DFT results

When Ba replacing Mg (BaMg) in cubic MgRh₂ in Fd-3m (1 in 8) is calculated with optB88-vdW, the density of states within about 0.4 eV of the Fermi energy is 0.982 states/eV per atom.
When a (100)-oriented surface of orthorhombic PbHg₄Se₅ in Imm2 (8.8 Å film) is calculated with HSE06, the calculated VBM–CBM gap is 1.54 eV.
We ran HSE06+D3 on orthorhombic ScHI₂ in Cmcm and found that its unit-cell parameter a is 3.790 Å, its unit cell dimension c is 15.52 Å, its D_calc is 5.159 g/cm^3, its average nearest-neighbor distance is 2.576 Å and its mean separation ⟨d⟩ between scandium and its 3 closest neighbors is 2.188 Å.
When a neutral W monovacancy (VW) (next to 6 Se) in hexagonal WSeS in P-6m2 (24-atom cell) is calculated with rev-vdW-DF2, the calculated occupied-unoccupied gap is 0.000 eV.
When a (110)-oriented surface of monoclinic KNaZnO₂ in C2/c (9.7 Å film) is calculated with PBEsol, the surface formation energy is 0.57 J/m^2.
We ran r²SCAN+SOC on Sn replacing Al (SnAl) in hexagonal Mg₆ZnAl in P-6m2 (1 in 6) and found that its density of states within about 0.4 eV of the Fermi energy is 0.353 states/eV per atom.
We ran HSE06 on a neutral Mo monovacancy (VMo) in hexagonal MnMoP₂ in P6₃/mmc (32-atom cell, from the pure elements) (remark: doubtful: it includes the strain energy of another functional's geometry) and found that its formation enthalpy is 3.95 eV.
We ran HSE06 on a (010)-oriented surface of monoclinic BaPt₂AsSb in P2₁/m (4.6 Å film) and found that its calculated VBM–CBM gap is 0.00 eV.